Relaxed structures from a DFT study of Ar on Au's site at the 1/2⟨110⟩ 60° dislocation in Au (Fm-3m)

They can include metastable forms and reference structures, such as a clean host or a free molecule. Learned potentials proposed many of the starting structures, and made any amorphous part.

The defect in the dipole's cell (ArAu629), relaxed in PBEsol with the first 426 atoms held:
630
Lattice="43.9403 0 -0.7218 1.2405 28.2963 0.7132 0 0 8.6613" pbc="T T T"
Au 30.898 0.944 -0.379
Au 36.045 0.956 -0.277
Au 27.482 3.318 -0.309
Au 32.586 3.256 -0.284
Au 22.343 3.484 -0.265
Au 42.462 10.467 -0.264
Au 44.093 12.923 -0.321
Au 37.706 3.279 -0.156
Au 29.203 5.614 -0.243
Au 34.266 5.583 -0.192
Au 24.117 5.735 -0.234
Au 30.933 7.942 -0.177
Au 25.957 8.037 -0.189
Au 40.888 8.031 -0.162
Au 37.557 10.347 -0.157
Au 39.202 12.779 -0.186
Au 40.848 15.215 -0.201
Au 42.473 17.647 -0.219
Au 41.219 1.049 -0.068
Au 39.33 5.637 -0.109
Au 35.922 7.942 -0.146
Au 32.637 10.303 -0.128
Au 27.719 10.375 -0.126
Au 29.42 12.727 -0.066
Au 34.316 12.698 -0.105
Au 35.974 15.122 -0.09
Au 37.597 17.567 -0.061
Au 42.842 3.41 -0.025
Au 31.095 15.093 -0.016
Au 32.749 17.485 0.031
Au 39.181 20.022 -0.03
Au 34.386 19.933 0.081
Au 32.21 22.332 0.143
Au 37.485 22.38 0.122
Au 33.931 24.628 0.185
Au 3.418 10.666 0.269
Au 39.146 24.696 0.317
Au 30.442 26.945 0.264
Au 35.608 26.94 0.29
Au 1.867 8.208 0.388
Au 1.799 15.387 0.369
Au 40.818 26.998 0.543
Au 42.774 22.468 0.58
Au 0.494 5.775 0.713
Au 44.384 24.811 0.692
Au 2.457 1.239 0.805
Au 4.097 3.591 0.917
Au 33.466 0.942 1.093
Au 28.332 0.979 1.065
Au 7.662 1.351 1.085
Au 30.035 3.273 1.136
Au 35.143 3.259 1.212
Au 24.919 3.391 1.15
Au 19.751 3.582 1.217
Au 31.735 5.588 1.218
Au 26.666 5.664 1.198
Au 21.545 5.822 1.233
Au 5.761 5.899 1.224
Au 43.357 8.107 1.224
Au 40.011 10.398 1.245
Au 41.647 12.837 1.196
Au 43.294 15.285 1.17
Au 38.634 0.983 1.28
Au 9.334 3.659 1.262
Au 14.542 3.7 1.284
Au 36.798 5.597 1.295
Au 16.305 5.97 1.303
Au 33.429 7.931 1.283
Au 28.44 7.978 1.257
Au 38.409 7.977 1.301
Au 23.492 8.119 1.263
Au 18.646 8.322 1.307
Au 30.175 10.324 1.317
Au 35.1 10.313 1.308
Au 36.76 12.731 1.304
Au 38.409 15.168 1.304
Au 40.026 17.601 1.315
Au 41.597 20.023 1.274
Au 43.805 1.14 1.448
Au 40.27 3.332 1.357
Au 41.872 5.698 1.374
Au 11.007 5.981 1.366
Au 9.122 8.33 1.445
Au 13.89 8.419 1.369
Au 31.869 12.694 1.362
Au 33.537 15.089 1.395
Au 35.174 17.517 1.433
Au 10.721 10.801 1.496
Au 36.775 19.988 1.486
Au 4.005 22.616 1.545
Au 2.067 27.171 1.468
Au 5.866 10.718 1.619
Au 7.485 13.149 1.627
Au 9.132 15.587 1.625
Au 32.012 19.907 1.557
Au 7.477 20.34 1.625
Au 34.857 22.341 1.558
Au 31.326 24.63 1.641
Au 5.604 24.982 1.56
Au 7.237 27.334 1.633
Au 4.296 8.295 1.67
Au 4.246 15.476 1.737
Au 5.88 17.917 1.686
Au 2.531 20.204 1.712
Au 40.108 22.419 1.679
Au 36.535 24.66 1.654
Au 33.023 26.926 1.703
Au 0.971 10.565 1.813
Au 2.598 13.026 1.765
Au 0.98 17.745 1.847
Au 38.207 26.967 1.826
Au 41.772 24.726 1.986
Au 43.414 27.073 2.108
Au 1.488 3.501 2.22
Au 3.093 5.848 2.314
Au 5.052 1.319 2.366
Au 30.898 0.944 2.508
Au 36.045 0.956 2.61
Au 10.262 1.38 2.627
Au 27.482 3.318 2.578
Au 32.586 3.256 2.603
Au 22.343 3.484 2.622
Au 6.723 3.623 2.591
Au 29.203 5.614 2.644
Au 42.462 10.467 2.623
Au 44.093 12.923 2.566
Au 44.024 20.101 2.555
Au 37.706 3.279 2.731
Au 11.938 3.695 2.737
Au 17.148 3.66 2.698
Au 34.266 5.583 2.695
Au 24.117 5.735 2.653
Au 18.942 5.908 2.709
Au 30.933 7.942 2.711
Au 35.922 7.942 2.741
Au 25.957 8.037 2.698
Au 40.888 8.031 2.725
Au 21.054 8.219 2.725
Au 37.557 10.347 2.73
Au 39.202 12.779 2.701
Au 40.848 15.215 2.687
Au 42.473 17.647 2.668
Au 41.219 1.049 2.819
Au 39.33 5.637 2.779
Au 8.383 5.939 2.796
Au 13.651 5.997 2.784
Au 11.514 8.386 2.846
Au 16.263 8.397 2.781
Au 32.637 10.303 2.759
Au 27.719 10.375 2.761
Au 29.42 12.727 2.821
Au 34.316 12.698 2.782
Au 35.974 15.122 2.797
Au 37.597 17.567 2.826
Au 42.842 3.41 2.863
Au 13.146 10.839 2.897
Au 31.095 15.093 2.871
Au 32.749 17.485 2.918
Au 39.181 20.022 2.857
Au 1.439 22.538 2.922
Au 3.031 24.902 2.941
Au 6.713 8.3 2.967
Au 8.297 10.752 2.992
Au 9.92 13.196 3.019
Au 34.386 19.933 2.969
Au 32.21 22.332 3.03
Au 37.485 22.38 3.009
Au 6.548 22.679 3.028
Au 4.653 27.264 2.984
Au 5.044 13.1 3.134
Au 6.69 15.538 3.118
Au 8.333 17.971 3.086
Au 4.998 20.283 3.091
Au 33.931 24.628 3.072
Au 8.168 25.039 3.072
Au 3.418 10.666 3.156
Au 3.428 17.845 3.199
Au 39.146 24.696 3.204
Au 30.442 26.945 3.151
Au 35.608 26.94 3.177
Au 9.827 27.364 3.191
Au 1.867 8.208 3.275
Au 1.799 15.387 3.256
Au 40.818 26.998 3.43
Au 42.774 22.468 3.467
Au 0.494 5.775 3.6
Au 44.384 24.811 3.579
Au 2.457 1.239 3.692
Au 4.097 3.591 3.804
Au 33.466 0.942 3.98
Au 28.332 0.979 3.952
Au 7.662 1.351 3.972
Au 30.035 3.273 4.023
Au 24.919 3.391 4.037
Au 35.143 3.259 4.099
Au 19.751 3.582 4.104
Au 9.334 3.659 4.149
Au 31.735 5.588 4.105
Au 26.666 5.664 4.085
Au 21.545 5.822 4.12
Au 5.761 5.899 4.111
Au 28.44 7.978 4.144
Au 43.357 8.107 4.111
Au 40.011 10.398 4.132
Au 41.647 12.837 4.083
Au 43.294 15.285 4.057
Au 38.634 0.983 4.167
Au 40.27 3.332 4.244
Au 14.542 3.7 4.171
Au 36.798 5.597 4.182
Au 16.305 5.97 4.191
Au 33.429 7.931 4.17
Au 38.409 7.977 4.188
Au 23.492 8.119 4.15
Au 18.646 8.322 4.194
Au 30.175 10.324 4.204
Au 35.1 10.313 4.195
Au 31.869 12.694 4.249
Au 36.76 12.731 4.191
Au 38.409 15.168 4.191
Au 40.026 17.601 4.202
Au 41.597 20.023 4.161
Au 43.805 1.14 4.335
Au 41.872 5.698 4.261
Au 11.007 5.981 4.253
Au 9.122 8.33 4.332
Au 13.89 8.419 4.257
Au 33.537 15.089 4.282
Au 35.174 17.517 4.32
Au 10.721 10.801 4.383
Au 32.012 19.907 4.444
Au 36.775 19.988 4.373
Au 34.857 22.341 4.445
Au 4.005 22.616 4.433
Au 5.604 24.982 4.447
Au 2.067 27.171 4.355
Au 5.866 10.718 4.506
Au 7.485 13.149 4.514
Au 9.132 15.587 4.512
Au 7.477 20.34 4.512
Au 31.326 24.63 4.528
Au 36.535 24.66 4.541
Au 7.237 27.334 4.52
Au 4.296 8.295 4.557
Au 4.246 15.476 4.624
Au 5.88 17.917 4.573
Au 2.531 20.204 4.599
Au 40.108 22.419 4.566
Au 33.023 26.926 4.59
Au 0.971 10.565 4.7
Au 2.598 13.026 4.652
Au 0.98 17.745 4.734
Au 38.207 26.968 4.713
Au 41.772 24.726 4.873
Au 43.414 27.073 4.996
Au 1.488 3.501 5.107
Au 3.093 5.848 5.201
Au 5.052 1.319 5.253
Au 30.898 0.944 5.395
Au 44.024 20.101 5.442
Au 36.045 0.956 5.497
Au 10.262 1.38 5.514
Au 27.482 3.318 5.465
Au 32.586 3.256 5.49
Au 22.343 3.484 5.51
Au 6.723 3.623 5.478
Au 29.203 5.614 5.531
Au 24.117 5.735 5.54
Au 42.462 10.467 5.51
Au 44.093 12.923 5.453
Au 37.706 3.279 5.618
Au 11.938 3.695 5.624
Au 17.148 3.66 5.586
Au 34.266 5.583 5.582
Au 18.942 5.908 5.596
Au 30.933 7.942 5.598
Au 35.922 7.942 5.628
Au 25.957 8.037 5.586
Au 40.888 8.031 5.612
Au 21.054 8.219 5.612
Au 32.637 10.303 5.647
Au 37.557 10.347 5.617
Au 27.719 10.375 5.648
Au 39.202 12.779 5.588
Au 40.848 15.215 5.574
Au 42.473 17.647 5.555
Au 41.219 1.049 5.706
Au 39.33 5.637 5.666
Au 8.383 5.94 5.683
Au 13.651 5.997 5.671
Au 11.514 8.386 5.733
Au 16.263 8.397 5.668
Au 29.42 12.727 5.709
Au 34.316 12.698 5.669
Au 35.974 15.122 5.685
Au 37.597 17.567 5.713
Au 39.181 20.022 5.744
Au 42.842 3.41 5.75
Au 13.145 10.839 5.784
Au 31.095 15.093 5.758
Au 32.749 17.485 5.805
Au 1.439 22.538 5.809
Au 3.031 24.902 5.828
Au 6.713 8.3 5.855
Au 8.297 10.752 5.879
Au 9.92 13.196 5.906
Au 34.386 19.933 5.856
Au 32.21 22.332 5.917
Au 37.485 22.38 5.896
Au 6.548 22.679 5.916
Au 4.653 27.264 5.871
Au 3.418 10.666 6.043
Au 5.044 13.1 6.021
Au 6.69 15.538 6.005
Au 8.333 17.971 5.973
Au 4.998 20.283 5.978
Au 33.931 24.628 5.959
Au 8.168 25.039 5.959
Au 30.442 26.945 6.038
Au 1.799 15.387 6.143
Au 3.428 17.845 6.086
Au 39.146 24.696 6.091
Au 35.608 26.94 6.064
Au 9.827 27.364 6.078
Au 1.867 8.208 6.162
Au 40.818 26.998 6.317
Au 42.774 22.468 6.354
Au 0.494 5.775 6.487
Au 44.384 24.811 6.466
Au 2.457 1.239 6.579
Au 4.097 3.591 6.692
Au 28.332 0.979 6.839
Au 33.466 0.942 6.867
Au 7.662 1.351 6.859
Au 30.035 3.273 6.91
Au 24.919 3.391 6.925
Au 43.294 15.285 6.944
Au 35.143 3.259 6.987
Au 19.751 3.582 6.991
Au 9.334 3.659 7.037
Au 31.735 5.588 6.992
Au 26.666 5.664 6.973
Au 21.545 5.822 7.007
Au 5.761 5.899 6.998
Au 28.44 7.978 7.031
Au 23.492 8.119 7.038
Au 43.357 8.107 6.999
Au 40.011 10.398 7.019
Au 41.647 12.837 6.971
Au 41.597 20.023 7.048
Au 38.634 0.983 7.053
Au 40.27 3.332 7.131
Au 14.542 3.7 7.058
Au 36.798 5.597 7.069
Au 41.872 5.698 7.149
Au 11.007 5.981 7.14
Au 16.305 5.97 7.078
Au 33.429 7.931 7.057
Au 38.409 7.977 7.075
Au 18.646 8.322 7.081
Au 13.89 8.419 7.144
Au 30.175 10.324 7.091
Au 35.1 10.313 7.083
Au 31.869 12.694 7.136
Au 36.76 12.731 7.079
Au 38.409 15.168 7.079
Au 40.026 17.601 7.09
Au 43.805 1.14 7.223
Au 9.122 8.33 7.219
Au 33.537 15.089 7.17
Au 35.174 17.517 7.208
Au 2.067 27.171 7.242
Au 10.721 10.801 7.27
Au 32.012 19.907 7.332
Au 36.775 19.988 7.26
Au 34.857 22.341 7.333
Au 4.005 22.616 7.32
Au 5.604 24.982 7.334
Au 4.296 8.295 7.444
Au 5.866 10.718 7.393
Au 7.485 13.149 7.402
Au 9.132 15.587 7.399
Au 7.477 20.34 7.399
Au 31.326 24.63 7.415
Au 36.535 24.66 7.429
Au 7.237 27.334 7.407
Au 2.598 13.026 7.539
Au 4.246 15.476 7.511
Au 5.88 17.917 7.461
Au 2.531 20.204 7.486
Au 40.108 22.419 7.454
Au 33.023 26.926 7.478
Au 0.971 10.565 7.586
Au 0.98 17.745 7.621
Au 38.207 26.967 7.601
Au 41.772 24.726 7.76
Au 43.414 27.073 7.883
Au 1.488 3.502 7.994
Au 5.052 1.319 8.14
Au 3.093 5.848 8.088
Au 44.024 20.101 8.33
Au 10.262 1.38 8.401
Au 6.723 3.623 8.365
Au 11.938 3.695 8.511
Au 17.148 3.66 8.472
Au 18.942 5.908 8.483
Au 21.054 8.219 8.499
Au 8.383 5.939 8.569
Au 13.651 5.997 8.558
Au 11.514 8.386 8.62
Au 16.263 8.397 8.555
Au 6.713 8.3 8.741
Au 13.146 10.839 8.671
Au 1.439 22.538 8.695
Au 3.031 24.902 8.715
Au 8.297 10.752 8.766
Au 9.92 13.196 8.793
Au 6.548 22.679 8.802
Au 8.168 25.039 8.846
Au 4.653 27.264 8.757
Au 5.044 13.1 8.908
Au 6.69 15.538 8.892
Au 8.333 17.971 8.86
Au 4.998 20.283 8.865
Au 3.428 17.845 8.973
Au 9.827 27.364 8.965
Au 25.771 1.056 -0.357
Au 20.598 1.25 -0.283
Au 24.545 12.896 -0.037
Au 26.218 15.234 0.033
Au 21.359 15.434 0.071
Au 27.897 17.572 0.098
Au 23.028 17.82 0.146
Au 29.648 19.941 0.145
Au 24.87 20.135 0.2
Ar 19.932 20.308 0.223
Au 26.929 22.438 0.218
Au 28.721 24.68 0.23
Au 21.819 22.662 0.279
Au 23.57 24.902 0.309
Au 18.384 25.04 0.349
Au 25.294 27.118 0.329
Au 20.11 27.3 0.398
Au 23.185 1.146 1.121
Au 18.012 1.337 1.193
Au 12.844 1.403 1.217
Au 25.277 10.454 1.323
Au 20.421 10.663 1.356
Au 15.572 10.826 1.417
Au 26.979 12.797 1.391
Au 22.114 13 1.423
Au 12.355 13.234 1.533
Au 17.238 13.183 1.471
Au 28.654 15.142 1.454
Au 23.788 15.348 1.494
Au 18.913 15.514 1.533
Au 30.322 17.5 1.51
Au 14.02 15.631 1.564
Au 25.472 17.682 1.563
Au 20.628 17.801 1.625
Au 10.786 18.006 1.618
Au 15.706 17.999 1.604
Au 27.272 20.023 1.616
Au 12.442 20.394 1.638
Au 29.559 22.367 1.625
Au 9.078 22.726 1.625
Au 22.472 20.232 1.695
Au 17.365 20.356 1.704
Au 24.342 22.532 1.701
Au 14.144 22.742 1.699
Au 26.126 24.767 1.718
Au 10.729 25.065 1.705
Au 27.862 27.008 1.736
Au 19.184 22.742 1.77
Au 20.957 24.965 1.778
Au 15.834 25.059 1.783
Au 22.691 27.208 1.813
Au 12.404 27.383 1.826
Au 17.533 27.367 1.856
Au 25.762 1.048 2.531
Au 20.6 1.249 2.603
Au 15.423 1.397 2.655
Au 22.846 10.552 2.778
Au 17.997 10.764 2.828
Au 24.546 12.894 2.849
Au 19.676 13.096 2.891
Au 14.797 13.237 2.942
Au 26.219 15.232 2.918
Au 21.367 15.397 2.976
Au 11.575 15.622 3.032
Au 16.476 15.612 2.988
Au 27.898 17.571 2.984
Au 23.058 17.783 3.034
Au 18.184 17.982 3.028
Au 29.653 19.939 3.027
Au 13.246 18.016 3.051
Au 24.894 20.135 3.105
Au 19.926 20.309 3.135
Au 9.953 20.38 3.066
Au 14.894 20.386 3.121
Au 26.927 22.437 3.106
Au 21.734 22.595 3.146
Au 11.607 22.745 3.112
Au 28.72 24.679 3.118
Au 16.656 22.728 3.172
Au 23.517 24.86 3.197
Au 13.283 25.073 3.202
Au 25.27 27.098 3.217
Au 18.37 25.064 3.256
Au 20.113 27.299 3.286
Au 14.967 27.39 3.3
Au 23.184 1.143 4.008
Au 18.015 1.338 4.08
Au 12.844 1.403 4.105
Au 25.276 10.452 4.21
Au 20.419 10.662 4.245
Au 15.572 10.83 4.303
Au 26.979 12.796 4.278
Au 22.12 12.974 4.314
Au 28.654 15.142 4.341
Au 12.356 13.233 4.42
Au 17.239 13.198 4.355
Au 23.797 15.336 4.386
Au 14.025 15.632 4.448
Au 18.916 15.554 4.415
Au 30.323 17.501 4.398
Au 25.481 17.675 4.455
Au 20.624 17.883 4.48
Au 10.787 18.004 4.505
Au 15.723 18.006 4.489
Au 27.295 20.025 4.503
Au 22.414 20.227 4.544
Au 12.416 20.393 4.529
Au 29.553 22.365 4.512
Au 9.076 22.724 4.513
Au 17.425 20.363 4.556
Au 24.304 22.529 4.584
Au 14.129 22.748 4.591
Au 19.193 22.688 4.619
Au 26.112 24.761 4.601
Au 10.728 25.064 4.592
Au 27.857 27.005 4.622
Au 20.951 24.947 4.667
Au 15.824 25.067 4.674
Au 22.687 27.202 4.699
Au 12.404 27.383 4.714
Au 17.523 27.391 4.745
Au 25.763 1.049 5.417
Au 20.6 1.25 5.49
Au 15.424 1.395 5.55
Au 22.846 10.549 5.671
Au 17.997 10.769 5.714
Au 24.546 12.891 5.738
Au 19.676 13.106 5.774
Au 14.797 13.236 5.826
Au 26.22 15.231 5.81
Au 21.366 15.416 5.828
Au 11.574 15.623 5.919
Au 16.475 15.61 5.871
Au 27.899 17.572 5.873
Au 23.059 17.789 5.913
Au 13.246 18.016 5.936
Au 18.181 17.979 5.945
Au 29.653 19.94 5.925
Au 24.895 20.133 5.949
Au 19.93 20.3 5.975
Au 9.952 20.379 5.961
Au 14.899 20.385 5.969
Au 26.923 22.435 5.992
Au 11.605 22.744 6.001
Au 28.718 24.678 6.004
Au 21.729 22.595 6.07
Au 16.657 22.729 6.05
Au 23.517 24.858 6.082
Au 13.283 25.071 6.094
Au 18.368 25.075 6.102
Au 25.271 27.098 6.102
Au 20.114 27.303 6.172
Au 14.968 27.386 6.19
Au 23.185 1.146 6.893
Au 18.012 1.338 6.968
Au 12.845 1.401 6.992
Au 25.277 10.454 7.098
Au 20.421 10.665 7.132
Au 15.572 10.828 7.188
Au 26.979 12.797 7.166
Au 22.114 13.001 7.201
Au 17.238 13.188 7.24
Au 28.655 15.142 7.229
Au 12.354 13.234 7.306
Au 23.788 15.347 7.274
Au 18.914 15.525 7.298
Au 14.019 15.629 7.333
Au 30.322 17.5 7.285
Au 25.471 17.683 7.347
Au 20.629 17.822 7.338
Au 10.786 18.007 7.393
Au 15.702 17.995 7.375
Au 27.271 20.024 7.394
Au 22.476 20.23 7.396
Au 17.367 20.346 7.407
Au 12.442 20.394 7.417
Au 29.557 22.368 7.4
Au 9.078 22.725 7.4
Au 24.336 22.53 7.465
Au 14.142 22.741 7.482
Au 19.182 22.754 7.466
Au 26.123 24.766 7.484
Au 10.729 25.064 7.48
Au 27.862 27.007 7.507
Au 20.957 24.968 7.554
Au 15.835 25.055 7.569
Au 22.69 27.21 7.584
Au 12.404 27.383 7.601
Au 17.533 27.367 7.636
Au 15.426 1.392 8.433
Au 22.845 10.556 8.555
Au 17.997 10.765 8.601
Au 19.678 13.102 8.662
Au 14.79 13.221 8.714
Au 11.574 15.623 8.806
Au 16.451 15.565 8.759
Au 18.141 17.897 8.817
Au 13.246 18.018 8.825
Au 9.958 20.38 8.844
Au 14.927 20.384 8.875
Au 11.609 22.744 8.887
Au 16.701 22.699 8.938
Au 13.286 25.071 8.979
Au 14.97 27.388 9.075

The defect in the perfect supercell (ArAu242), relaxed in PBEsol with the first 39 atoms held:
243
Lattice="22.5026 0 1.4436 12.5015 21.2157 1.4436 0 0 8.6613" pbc="T T T"
Au 7.501 7.072 1.444
Au 9.168 9.429 1.444
Au 8.334 4.715 2.887
Au 10.001 7.072 2.887
Au 6.667 9.429 2.887
Au 11.668 9.429 2.887
Au 18.336 11.787 2.887
Au 23.336 11.787 2.887
Au 20.002 14.144 2.887
Au 21.669 16.501 2.887
Au 7.501 7.072 4.331
Au 9.168 9.429 4.331
Au 20.836 11.787 4.331
Au 25.836 11.787 4.331
Au 22.503 14.144 4.331
Au 8.334 4.715 5.774
Au 10.001 7.072 5.774
Au 6.667 9.429 5.774
Au 11.668 9.429 5.774
Au 18.336 11.787 5.774
Au 23.336 11.787 5.774
Au 20.002 14.144 5.774
Au 21.669 16.501 5.774
Au 7.501 7.072 7.218
Au 9.168 9.429 7.218
Au 20.836 11.787 7.218
Au 25.836 11.787 7.218
Au 22.503 14.144 7.218
Au 8.334 4.715 8.661
Au 10.001 7.072 8.661
Au 6.667 9.429 8.661
Au 11.668 9.429 8.661
Au 18.336 11.787 8.661
Au 23.336 11.787 8.661
Au 20.002 14.144 8.661
Au 21.669 16.501 8.661
Au 20.836 11.787 10.105
Au 25.836 11.787 10.105
Au 22.503 14.144 10.105
Au 0.078 0.001 0.03
Au 7.508 0.001 1.44
Au 12.49 0.001 1.444
Au 4.175 2.364 1.444
Au 9.169 2.359 1.444
Au 14.168 2.361 1.44
Au 5.835 4.718 1.444
Au 10.833 4.716 1.441
Au 15.835 4.713 1.439
Au 12.5 7.073 1.443
Au 17.5 7.081 1.441
Au 14.168 9.427 1.443
Au 10.835 11.784 1.444
Au 15.835 11.79 1.443
Au 12.506 14.136 1.444
Au 14.17 16.504 1.442
Au 2.551 0.001 1.462
Au 19.147 2.426 1.479
Au 5.037 0.001 2.886
Au 9.993 0.001 2.885
Au 14.952 0 2.908
Au 20.005 0 2.913
Au 21.657 2.34 2.866
Au 1.659 2.359 2.886
Au 6.672 2.362 2.887
Au 11.665 2.362 2.886
Au 16.656 2.366 2.894
Au 3.332 4.717 2.887
Au 13.331 4.717 2.883
Au 23.333 4.71 2.888
Au 18.322 4.763 2.906
Au 5 7.073 2.887
Au 14.997 7.074 2.884
Au 20.006 7.079 2.89
Au 25.003 7.073 2.888
Au 16.667 9.438 2.882
Au 21.671 9.431 2.888
Au 26.67 9.431 2.888
Au 8.332 11.784 2.888
Au 13.338 11.779 2.883
Au 28.337 11.785 2.888
Au 9.997 14.137 2.891
Au 15.007 14.142 2.888
Au 25 14.144 2.889
Au 30.001 14.138 2.892
Au 11.683 16.455 2.909
Au 16.672 16.5 2.887
Au 26.663 16.497 2.891
Au 31.667 16.487 2.892
Au 28.32 18.849 2.892
Au 33.363 18.794 2.925
Au 13.351 18.851 2.896
Au 18.338 18.857 2.887
Au 23.333 18.856 2.889
Au 29.929 21.212 2.924
Au 2.55 0 4.311
Au 7.51 0 4.335
Au 12.465 0.001 4.333
Au 17.486 0.005 4.332
Au 4.173 2.363 4.328
Au 9.168 2.36 4.331
Au 14.158 2.366 4.331
Au 19.16 2.37 4.33
Au 5.835 4.717 4.33
Au 10.833 4.717 4.33
Au 15.823 4.723 4.329
Au 20.841 4.705 4.331
Au 12.501 7.073 4.33
Au 17.489 7.108 4.331
Au 22.505 7.069 4.331
Au 14.168 9.431 4.331
Au 19.172 9.434 4.332
Au 24.171 9.428 4.331
Au 10.832 11.782 4.331
Au 15.836 11.786 4.331
Au 12.514 14.11 4.332
Au 17.502 14.143 4.332
Au 27.503 14.143 4.332
Au 14.181 16.494 4.333
Au 19.17 16.5 4.331
Au 24.168 16.5 4.332
Au 29.174 16.507 4.332
Au 15.847 18.851 4.332
Au 20.837 18.857 4.332
Au 25.83 18.854 4.335
Au 30.849 18.878 4.313
Au 12.518 21.212 4.328
Au 0.073 -0.001 5.738
Au 20.002 0 5.749
Au 5.013 0.001 5.775
Au 9.994 0 5.781
Au 14.95 -0.001 5.755
Au 21.659 2.34 5.792
Au 1.682 2.365 5.77
Au 6.671 2.361 5.775
Au 11.666 2.36 5.775
Au 16.653 2.367 5.767
Au 3.341 4.72 5.771
Au 13.332 4.717 5.775
Au 23.334 4.71 5.774
Au 18.32 4.764 5.753
Au 5.003 7.075 5.773
Au 14.997 7.075 5.774
Au 20.006 7.08 5.772
Au 25.004 7.073 5.773
Au 16.667 9.438 5.78
Au 21.672 9.432 5.774
Au 26.671 9.431 5.774
Au 8.333 11.786 5.774
Au 13.336 11.779 5.78
Au 28.337 11.788 5.774
Au 9.998 14.138 5.773
Au 15.006 14.143 5.778
Au 25.004 14.143 5.775
Au 30.002 14.148 5.775
Au 11.682 16.455 5.756
Au 16.673 16.5 5.779
Au 26.672 16.5 5.775
Au 31.666 16.513 5.775
Au 13.349 18.849 5.768
Au 33.349 18.848 5.776
Au 18.339 18.856 5.776
Au 23.332 18.855 5.777
Au 28.345 18.858 5.776
Au 2.525 0.003 7.215
Au 7.503 0.001 7.219
Au 12.491 0 7.221
Au 4.174 2.362 7.218
Au 9.17 2.359 7.218
Au 14.168 2.36 7.222
Au 19.146 2.428 7.179
Au 5.837 4.718 7.218
Au 10.833 4.716 7.217
Au 15.833 4.713 7.22
Au 20.841 4.733 7.214
Au 12.5 7.072 7.217
Au 17.498 7.081 7.22
Au 22.506 7.079 7.215
Au 14.169 9.427 7.219
Au 19.17 9.433 7.219
Au 24.171 9.432 7.217
Au 10.833 11.784 7.219
Au 15.836 11.79 7.219
Au 12.503 14.136 7.221
Au 17.504 14.144 7.219
Au 27.504 14.144 7.218
Au 14.169 16.504 7.223
Au 19.171 16.502 7.22
Au 24.168 16.498 7.217
Au 29.174 16.507 7.217
Au 15.836 18.856 7.222
Au 20.835 18.858 7.219
Au 25.829 18.853 7.218
Au 30.85 18.877 7.238
Au 33.361 18.792 8.631
Au 29.924 21.212 8.628
Au 5.011 0.001 8.66
Au 10.001 0.001 8.663
Ar 20.001 0.002 8.66
Au 16.692 2.338 8.66
Au 1.681 2.366 8.664
Au 6.673 2.361 8.661
Au 11.667 2.36 8.662
Au 21.716 2.423 8.658
Au 3.34 4.72 8.665
Au 13.334 4.716 8.66
Au 18.332 4.733 8.66
Au 23.369 4.758 8.661
Au 5.002 7.075 8.662
Au 15 7.07 8.661
Au 20.004 7.08 8.66
Au 25.016 7.091 8.661
Au 16.668 9.434 8.662
Au 21.671 9.432 8.661
Au 26.674 9.437 8.662
Au 8.334 11.784 8.662
Au 13.335 11.783 8.662
Au 28.34 11.788 8.659
Au 10 14.138 8.664
Au 15.003 14.146 8.662
Au 25.001 14.144 8.661
Au 30.004 14.14 8.66
Au 11.671 16.484 8.665
Au 16.67 16.501 8.663
Au 26.663 16.497 8.659
Au 31.667 16.488 8.661
Au 28.321 18.848 8.658
Au 13.316 18.875 8.663
Au 18.338 18.858 8.662
Au 23.331 18.855 8.664
Au 20.839 4.731 10.106
Au 22.505 7.078 10.108
Au 19.172 9.433 10.105
Au 24.17 9.432 10.107
Au 17.503 14.144 10.105
Au 27.492 14.128 10.106
Au 19.171 16.501 10.105
Au 24.166 16.5 10.105
Au 29.139 16.459 10.106
Au 30.789 18.796 10.107
Au 15.837 18.857 10.102
Au 20.834 18.858 10.107
Au 25.829 18.855 10.107
Au 27.48 21.213 10.107
